Computed values

post-reaction complex for the gas-phase ligand metathesis Zr(CH3)2F2 + Al(CH3)3 → Zr(CH3)3F + Al(CH3)2F, calculated as a singlet by ωB97X-D3(BJ) -> Zr-F distance (bond that the reaction breaks) 2.17 Å, Zr-F Mayer bond order (bond that the reaction breaks) 0.36, Al-C distance (bond that the reaction breaks) 4.48 Å, Al-C Mayer bond order (bond that the reaction breaks) 0.00, Zr-C distance (bond that the reaction forms) 2.20 Å, Zr-C Mayer bond order (bond that the reaction forms) 1.08
reaction intermediate along the gas-phase insertion pathway from ZrF4 and SiF2 to Zr(SiF3)F3, singlet, with both the reactant and the product bonds by ωB97X-D3(BJ) -> Zr-F distance (bond that the reaction breaks) 2.27 Å, Zr-F Mayer bond order (bond that the reaction breaks) 0.27, Zr-Si distance (bond that the reaction forms) 2.92 Å, Zr-Si Mayer bond order (bond that the reaction forms) 0.08, Si-F distance (bond that the reaction forms) 1.75 Å, Si-F Mayer bond order (bond that the reaction forms) 0.75
reactant-side complex (gas-phase ligand exchange, ZrF4 + SiH(CH3)3 → ZrHF3 + SiF(CH3)3), calculated as a singlet by ωB97X-D3(BJ) -> Zr-F distance (bond that the reaction breaks) 1.92 Å, Zr-F Mayer bond order (bond that the reaction breaks) 0.87, Si-H distance (bond that the reaction breaks) 1.51 Å, Si-H Mayer bond order (bond that the reaction breaks) 0.75, Zr-H distance (bond that the reaction forms) 2.23 Å, Zr-H Mayer bond order (bond that the reaction forms) 0.17